Crystal	Space group	Case	Functional	Remark	Result
CaSnWO6	P-31c	at 600 K	DFT (r2SCAN)	-	phonon thermal conductivity (κph) 2.6 W m-1 K-1; lattice thermal conductivity κl in the absence of isotopic disorder 2.6 W m-1 K-1; lattice thermal conductivity κL for 100 nm grains 2.2 W m-1 K-1; thermal diffusivity of the lattice 0.91 mm²/s; volumetric heat capacity at constant volume 2.86 MJ/(m³ K); heat-capacity-weighted anharmonic phonon linewidth as a percentage of frequency 4.9
C6H4Cu2N4S2	No. 14	-	r²SCAN + spin-orbit coupling	The undoped crystal's own electrons and holes change the coefficient by 10 μV/K or more up to 10¹⁹ per cm³ at 900 K, and the second set's often at heavier doping and lower temperature too. Those values hang on the gap, and on giving electrons and holes the same relaxation time. r2SCAN usually makes a gap too narrow. HSE06 gives these bands a gap of 2.05 eV	intrinsic electron or hole concentration at 600 K 3.4e+16 per cm³; intrinsic electron or hole concentration at 900 K 1.6e+18 per cm³